Formula & Space group & System & Theory & Remark & Surface energy [J/m2] & experimental value \\
\hline
SrSbBr & Fdd2, orthorhombic & (100) face, t$_{film}$ = 4.9 Å & DFT-PBEsol & doubtful: the cells may differ in a second way, such as a distortion that only some of them made, so their differences needn't come from the stated change & -0.07 & - \\
AuCuSn$_{2}$ & Pnnm, orthorhombic & (010) face, t$_{film}$ = 10.8 Å & PET-OMat-S (machine-learned potential) & - & 0.58 & - \\
CuNiTe2 & P-3m1 & (10-10) surface, 14.3 Å film & PET-OMat-S (machine-learned potential) & - & 0.36 & - \\
SiO$_{2}$ & I4$_{1}$/amd, tetragonal & (100) face, t$_{film}$ = 5.3 Å & DFT-r2SCAN & - & 1.44 & SiO2 (amorphous, fused silica): mean surface energy = 0.3 J/m² (approximate, solid-vapour) \\
Fe$_{3}$Ni$_{2}$ & C2/m, monoclinic & (001) face, t$_{film}$ = 5.5 Å & EAM (force field) & - & 1.97 & - \\
Ti2Ag & I4/mmm & (001) surface, 11.9 Å film & DFT-PBE & - & 2.76 & - \\
ReFe$_{3}$ & P6$_{3}$/mmc, hexagonal & (0001) face, t$_{film}$ = 8.0 Å & SevenNet-l3i5 (machine-learned potential) & - & 2.29 & - \\
MgCd$_{2}$C$_{3}$N$_{6}$ & C2/m, monoclinic & (010) face, t$_{film}$ = 15.5 Å & DFT (LDA) & doubtful: it includes the strain energy of another functional's geometry & 0.67 & - \\
CsLiTeO$_{4}$ & I$\bar{4}$, tetragonal & (100) face, t$_{film}$ = 12.1 Å & DFT-PBE & - & 0.21 & - \\
TaZrCu & I4mm & (100) surface, 7.2 Å film & r2SCAN+SOC & doubtful: it includes the strain energy of another functional's geometry & 2.22 & - \\
Sc$_{2}$Al & P6$_{3}$/mmc, hexagonal & (10$\bar{1}$0) face, t$_{film}$ = 16.8 Å & DFT-PBEsol & - & 1.56 & - \\
Nb$_{3}$Mo$_{4}$ & C2/m, monoclinic & (001) face, t$_{film}$ = 21.3 Å & DFT (LDA) & doubtful: it includes the strain energy of another functional's geometry & 3.46 & - \\
TiAs & P6$_{3}$/mmc, hexagonal & (11$\bar{2}$0) face, t$_{film}$ = 5.5 Å & SevenNet-0 (machine-learned potential) & - & 1.25 & - \\
Fe$_{3}$CoPdNi & Cm, monoclinic & (010) face, t$_{film}$ = 7.2 Å & DFT-PBEsol & - & 2.55 & - \\
AuInTe$_{2}$ & P3m1, trigonal & (11$\bar{2}$0) face, t$_{film}$ = 9.1 Å & PET-MAD-S 1.6 (machine-learned potential) & - & 0.16 & - \\
beta-ThCl$_{4}$ & - & (110) face, t$_{film}$ = 11.9 Å & MACE-MPA-0 (machine-learned potential) & - & 0.16 & - \\